| Compound | Symmetry | Theory | Formation energy per atom [eV/atom] |
|---|---|---|---|
| Zn2Rh3MgY3 | #38 | DFT (r2SCAN) | -0.71 |
| BiIn6 | #148 | DFT (r2SCAN) | 0.01 |
| ZnPt4La2Sb3 | #115 | DFT (r2SCAN) | -1.00 |
| Pb2KRb2F7 | #12 | DFT (r2SCAN) | -2.67 |
| ZrInTe | #139 | DFT (r2SCAN) | -0.68 |
| HfZrAu | P4/mmm | DFT (r2SCAN) | -0.46 |
| YAgAu | Cmcm | DFT (r2SCAN) | -0.65 |
| GaZnYCa | #216 | DFT (r2SCAN) | -0.47 |